Computed values

ωB97X-D3(BJ) run on gaseous Zr(NMe2)3(OSiH3)⁻, doublet, anion of: tris(dimethylamido)(siloxo)zirconium (remark: the ion is at best metastable) finished: Hirshfeld spin population on the siloxo ligand = 0.04